{"formula": "amorphous InGaZnO4 (cooled at 3 K/ps)", "case": "In atom (bonded to 5 O; 3.30 Å from the defect) at interstitial H (charge +1; as a hydroxyl; nearest metals Ga at 2.5 Å, Zn at 2.7 Å, Zn at 2.7 Å, In at 2.8 Å and Zn at 2.8 Å)", "xc": "r2SCAN", "remark": "not checked against measurements; a learned potential made the glass; without the cell's charged background, about 0.2 eV higher per unit of positive charge; with the core hole its sign may differ", "In 1s BE shift (initial state only) vs. mean In BE of the defect-free film [eV]": 0.02, "initial-state In 1s core-level shift (CLS) from the same atom's binding energy in the pristine structure [eV]": -0.03}
{"formula": "gaseous CoCp2", "xc": "ωB97M-V//ωB97X-D3(BJ)", "energy of the quartet relative to the doublet [kJ/mol]": 6.2}
{"formula": "clean Ir(111) surface", "case": "N atom (in C2H6N; bonded to 2 C, and to Ir of the surface) of reacted Sn(NMe2)4 (split into C6H18N3Sn (on Ir) and C2H6N (on Ir)), coverage 0.98 per nm²", "xc": "RPBE ΔSCF on r²SCAN+rVV10 geometries", "remark": "not checked against measurements; other products may be lower", "N 1s core-level shift (CLS) from N bonded to 2 C and one Sn in the isolated Sn(NMe2)4 molecule, aligned to the vacuum level by adding the adsorbate-free slab's work function [eV]": -0.45}
{"formula": "MoBr₄ + 4/3 (CH₃)₃CNH₂ → Mo + 4/3 CH₃C(CH₂)CH₃ + 2/3 N₂ + 4 HBr (Mo solid, all other species in the gas phase)", "xc": "CCSD(T) with measured sublimation enthalpies", "heat of reaction at 298 K (ΔH) [eV]": 1.31}
{"formula": "cubic diamond (carbon)", "case": "substitutional O impurity", "xc": "DD-RSH-CAM", "double donor level (+2/+1) above Ev [eV]": 0.48, "double donor level (+2/+1) below Ec [eV]": 5.08, "donor level (+1/0) above Ev [eV]": 2.15, "donor level (+1/0) below Ec [eV]": 3.41, "acceptor level (0/-1) above Ev [eV]": 4.29, "acceptor level (0/-1) below Ec [eV]": 1.27, "experimental value": "C60 (Fm-3m): defect level below the conduction band = 0.3 eV (film, for O, acceptor-like recombination centre)"}
{"formula": "the gas-phase dissociative electron attachment e⁻ + MoO2S → MoO2⁻ + S", "xc": "PBE0-D3(BJ)//ωB97X-D3(BJ)", "remark": "not checked against measurements", "reaction threshold energy from thermochemistry at 0 K [eV]": 2.09}
{"formula": "α-quartz silicon(IV) oxide", "case": "Pt interstitial, charge -1, spin 1/2, about C1 symmetry, nucleus: Pt with 1 Si at 2.20 Å and 2 O at 2.34 to 2.35 Å, part of the defect and with the most spin", "xc": "DD-PBE0 on HSE06 geometries", "remark": "this charge is never the stable one", "Voronoi spin population of the atom [electrons]": 0.551}
{"formula": "trifluoroacetylacetone (enol) adsorbed on amorphous HfO2 with 6.7 OH per nm²", "case": "coverage 0.84 per nm², intact", "xc": "r²SCAN+rVV10", "remark": "not checked against measurements; one small patch, and a learned potential made the glass; at best metastable, as a reacted form is lower in r2SCAN+rVV10", "Ead (negative values indicate attraction to the surface) [eV]": -1.33}
{"formula": "diamond cubic Si", "sg": "Fd-3m", "case": "Sn on Si's site next to interstitial C, charge +1, Cs symmetry", "xc": "PBEsol at r²SCAN's lattice", "⟨d(C–Si)⟩ (defect C, 3 neighbors, 64-site cell, 1 k-point) [angstrom]": 1.807}
{"formula": "hydroxylated monoclinic ZrO2(-111), with 4.5 bridging OH per nm²", "case": "reaction O-H* + SiMe3(NMe2) → O-SiMe3* + HNMe2 (SiMe3(NMe2) = (dimethylamino)trimethylsilane), 1.33 nm² cell", "xc": "HSE06-D3(BJ)//r²SCAN+rVV10", "remark": "r2SCAN+rVV10 missed its lab check on barriers; includes a rearrangement of the surface", "energy barrier with respect to the adsorbed state [eV]": 0.93}
{"formula": "gaseous Ir(acac)(C2H4)", "case": "name: (acetylacetonato)(ethylene)iridium", "xc": "binary-encounter-Bethe (BEB) theory on Hartree-Fock orbitals with an ωB97M-V threshold", "remark": "not checked against measurements; Hartree-Fock's electronic state may differ from DFT's", "maximum total ionisation cross section by electron impact [Å²]": 26.2, "electron energy E_max at peak ionization cross section [eV]": 78}
{"formula": "the aqueous conversion of [Sb(SO4)(OH)(H2O)3] (square pyramidal, singlet, ligand bound by 1 sulfuryl O) to [Sb(HSO4)(OH)2(H2O)2] (square pyramidal, singlet, ligand bound by 1 sulfuryl O, protonated at sulfuryl O)", "case": "balanced by liquid water; ligand, in any protonation state: sulfate", "xc": "ωB97M-V/SMD//B3LYP-D4 with 12 explicit outer waters and a learned potential's vibrations", "remark": "not checked against measurements; unsure by about 10 kJ/mol", "standard free energy change ΔG° at 25 °C [kJ mol⁻¹]": 35.0}
{"formula": "gas-phase reaction TiBr4 + H2 → TiHBr3 + HBr", "xc": "r²SCAN-D4//PBE0-D3(BJ)", "remark": "not checked against measurements", "ΔH_rxn at 298 K [kJ mol⁻¹]": 182.5}
{"formula": "InN", "sg": "P63mc", "case": "C on N's site at the inversion domain boundary of the type IDB* on (10-10), charge -1", "xc": "PBEsol on r²SCAN geometries", "remark": "not checked against measurements", "segregation energy at the site closest to the fault plane (negative = bound) [eV]": 0.140, "minimum segregation energy among sites near the fault, negative if attractive [eV]": -0.034}
{"formula": "a-Hf₀.₅Zr₀.₅O₂/a-SiO₂ stack", "case": "mean line of the regular O atoms inside the amorphous SiO2 in a stack", "xc": "r²SCAN ΔSCF on HSE06 geometries", "remark": "one small model of the interface; includes this model's interface dipole", "O 1s BE shift (reference: mean peak position inside the amorphous Hf₀.₅Zr₀.₅O₂ film) [eV]": 1.94}
{"formula": "the aqueous oxidation of the Ge-Ge bond of Ge(GeH3)2(OH)-GeH3 (a cluster model of germanium) by peracetic acid", "case": "3 further explicit waters, etchant at 1 mol/L, one-step oxidation", "xc": "ωB97M-V/C-PCM//B3LYP-D4", "remark": "this method missed its lab check", "ΔGRC relative to isolated reactants (T = 25 °C) [kJ mol⁻¹]": 27.3, "Gibbs free energy change from the separated reactants to the product complex at 25 °C [kJ mol⁻¹]": -352.1}
{"formula": "TiN(100) from a bare start, with 2.8 N per nm² substituted, each by 3 F", "case": "reaction N(surface) + 3/2 F2(g) → 3 F(surface) + 1/2 N2(g), 0.71 nm² cell", "xc": "r²SCAN+rVV10", "remark": "not checked against measurements; a rebuilt layer, which a real surface needn't reach", "average reaction energy from zero to this coverage [eV]": -10.92}
{"formula": "adsorbed MoOBr₂ on Si-terminated Mo₃Si(110)", "xc": "rev-vdW-DF2", "vibrational zero-point energy change accompanying adsorption [eV]": 0.03, "Bader charge on the adsorbate (net) [e]": -1.58, "work function change upon adsorption at one adsorbate per 1.35 nm² [eV]": 0.34, "largest harmonic frequency of the adsorbed species [cm^-1]": 523}
{"formula": "gaseous SnMe", "case": "name: methyltin", "xc": "binary-encounter-Bethe (BEB) theory on Hartree-Fock orbitals with an ωB97M-V threshold", "remark": "not checked against measurements", "total electron ionization cross section at 50 eV [Å²]": 8.31, "total electron ionization cross section at 70 eV [Å²]": 8.07, "total electron ionization cross section at 100 eV [Å²]": 7.32, "total electron ionization cross section at 200 eV [Å²]": 5.29, "total electron ionization cross section at 500 eV [Å²]": 2.90, "total electron ionization cross section at 1000 eV [Å²]": 1.71}
{"formula": "PH₃/CoSi(100) with mixed Co/Si termination", "xc": "detailed balance with unit sticking on RPBE//rev-vdW-DF2", "remark": "the same calculation in rev-vdW-DF2 missed its lab check on binding energies", "lg(k_des/s⁻¹) at T = 200 °C": 4.8, "lg(k_des/s⁻¹) at T = 300 °C": 6.7, "lg(k_des/s⁻¹) at T = 400 °C": 8.0}
{"formula": "O penetration into Al-terminated θ-CuAl₂(001)", "case": "the most weakly bound atom of an adsorbed layer of 9.6 O atoms/nm² (7 per cell), with the others left on the surface, from its most stable site up to 2.15 Å deep to that 2.15 to 5 Å deep", "xc": "r²SCAN+rVV10 on rescaled rev-vdW-DF2 geometries", "remark": "not checked against measurements; the layer reconstructs the surface, and other reconstructions may be lower; a host atom moved far off its site; a whole plane shifted sideways, so it may depend on the slab's size", "overall ΔE‡ (no ZPE correction) [eV]": 1.25}
{"formula": "CH3F adsorbed on Ni/Si-terminated NiSi(010) (axes b < a < c)", "xc": "rev-vdW-DF2", "remark": "this method missed its lab check on binding energies", "G_ads (harmonic), 10 Pa, 200 °C [eV]": 0.77, "G_ads (harmonic), 10 Pa, 300 °C [eV]": 0.96, "G_ads (harmonic), 10 Pa, 400 °C [eV]": 1.15}
{"formula": "bare W(110) versus amorphous SiO2 with 4.1 OH per nm²", "case": "initial uptake of tris(dimethylamino)silane with no inhibitor, precursor at 10 Pa", "xc": "transition-state theory on optB88-vdW//r²SCAN+rVV10 (no better than guessing on published processes)", "remark": "r2SCAN+rVV10 missed its lab check on sticking probabilities; first steps on ideal surfaces, not a film's selectivity; one patch of a glass that a learned potential made; the slab has a lower form; this approach missed its lab check on selectivity; uptake on W(110) may be too high", "log10 of the uptake selectivity for W(110) over SiO₂ (ratio of rates) at 150 °C": 0.2, "log10 of the uptake selectivity for W(110) over SiO₂ (ratio of rates) at 250 °C": 1.2, "log10 of the uptake selectivity for W(110) over SiO₂ (ratio of rates) at 350 °C": 2.2}
{"formula": "one Ru adatom on strained Cu(110) (εxx = εyy = +1.5%)", "xc": "transition-state theory on r²SCAN+rVV10", "remark": "not checked against measurements; the adatom is metastable, as it's lower once it enters or rearranges the surface; the prefactor is assumed, and may be tenfold off", "exchange rate per path with a surface atom at 25 °C [s⁻¹]": 95000, "exchange rate per path with a surface atom at 100 °C [s⁻¹]": 2.9e+06, "exchange rate per path with a surface atom at 250 °C [s⁻¹]": 1.5e+08, "exchange rate per path with a surface atom at 400 °C [s⁻¹]": 1.3e+09}
{"formula": "reaction Ir(acac)* → Ir(CH3C(O)CHC(CH2)O)* + H* on Al/Ir-terminated IrAl(110)", "case": "acac: acetylacetonate", "xc": "harmonic transition-state theory on r²SCAN+rVV10//rev-vdW-DF2", "remark": "the same calculation in rev-vdW-DF2 missed its lab check on barriers", "log10 of the forward rate constant in s⁻¹ at 200 °C": 6.5, "log10 of the forward rate constant in s⁻¹ at 300 °C": 7.5, "log10 of the forward rate constant in s⁻¹ at 400 °C": 8.3, "log10 of the reverse rate constant in s⁻¹ at 300 °C, per site at unit coverages": 3.8}
{"formula": "amorphous Ta2O5 with 4.7 OH per nm²", "case": "reaction [C6H6N]* + HfCl4 → Cl* + [C6H6N]HfCl3 at a full inhibitor layer of aniline (bound by aniline + OH* → C6H6N* + H2O; 3.9 per nm²), less one molecule per cell,, 1.27 nm² cell", "xc": "r²SCAN+rVV10", "remark": "not checked against measurements; in the adsorbed product the ligand only bridges to the surface; one patch of a glass that a learned potential made; the slab has a lower form", "reaction energy with the products still adsorbed, referenced to the separated reactants [eV]": -0.89}
{"formula": "wurtzite Al0.67Sc0.33N with Ca on 6.25% of the cation sites and compensating vacancies on 2.08% of the N sites", "case": "stress-free, one quasi-random Al29Sc16Ca3N47 cell", "xc": "r²SCAN+rVV10", "longitudinal wave velocity along the c axis at constant electric displacement [km/s]": 8.66}
{"formula": "short-circuited W(110)/Pca2_1-Hf₀.₅Zr₀.₅O₂(001)/W(110) heterostructure", "case": "8 cation planes thick, ordered alloy, bcc W strained to fit the film, abrupt single-domain model, polarization counted from cubic fluorite, with Nb in place of all the outermost cations and 1/2 O added for each outermost cation at its top interface, polarized toward the top interface", "xc": "PBEsol with a finer k-mesh on r²SCAN+rVV10 geometries", "remark": "the same calculation in HSE06 missed its lab check", "φBn at the interface where P points from the electrode into the film [eV]": 1.34, "electron barrier height for polarization directed toward the interface [eV]": 1.29, "hole Schottky barrier height with polarization pointing away from the interface [eV]": 2.70, "hole barrier height for polarization directed toward the interface [eV]": 2.75}
{"formula": "anatase TiO₂:Al,F (1 Al replacing Ti, 1 F replacing O, 16-formula-unit cell)", "case": "lowest arrangement found, stress-free, space group Pm", "xc": "DD-PBE0 on r²SCAN+rVV10 geometries", "remark": "not checked against measurements", "theoretical VBM–CBM gap [eV]": 3.6}
{"formula": "Zn-O bond cleavage in Zn(OH)(H₂O)₂-OGa(OH)₂(H₂O) (a cluster model for In, Ga, Zn or Sn oxides such as IGZO or ITO) by aqueous H₃PO₄", "case": "3 further explicit waters, etchant at 1 mol/L, a path on which the metal first binds the new group", "xc": "LC-ωPBE-D3(BJ)/SMD//B3LYP-D4", "remark": "this method missed its lab check; the metal has fewer neighbors than in many solids, so may react far more easily than its film; the metal may hold too few waters; ωB97M-V's barriers on metals are below measured ones; forms with a further bridge, which can be much lower, were left out", "Gibbs free energy of activation ΔG‡ at 25 °C for the greatest climb from the reactants or any previously reached minimum [kJ mol⁻¹]": 12.6, "per-bond log10 TST rate (rate in s⁻¹) for 1 M etchant at T = 25 °C": 10.6}
{"formula": "reaction H₂NCH₂CH₂NH₂(g) + e⁻ → NH₂CH₂CH₂(g) + NH₂⁺(g) + 2e⁻", "case": "parent molecule: ethylenediamine", "xc": "CCSD(T)//ωB97X-D3(BJ)", "reaction threshold energy from thermochemistry at 0 K [eV]": 14.76}
{"formula": "amorphous 2:1:1 indium-gallium-zinc oxide", "case": "Zn atom (bonded to 4 O; 3.10 Å from the defect) at interstitial H (charge -1; as H on metal; nearest metals In at 1.8 Å, In at 2.3 Å, Zn at 2.4 Å, Zn at 3.0 Å and Zn at 3.1 Å)", "xc": "r2SCAN", "remark": "not checked against measurements; a learned potential made the glass; usually not the lowest form at this charge; without the cell's charged background, about 0.2 eV higher per unit of positive charge; with the core hole its sign may differ", "Zn 1s BE shift (initial state only) vs. mean Zn BE of the defect-free film [eV]": 0.19, "initial-state Zn 1s core-level shift (CLS) from the same atom's binding energy in the pristine structure [eV]": 0.01}